First-principles data

r²SCAN run on BaSrAuGeSi2 (space group No. 69) finished: mean atoms-in-molecules (AIM) charge on Ba = 1.28 e, mean atoms-in-molecules (AIM) charge on Sr = 1.40 e, mean atoms-in-molecules (AIM) charge on Au = -1.15 e, mean atoms-in-molecules (AIM) charge on Ge = -0.81 e, mean atoms-in-molecules (AIM) charge on Si = -0.36 e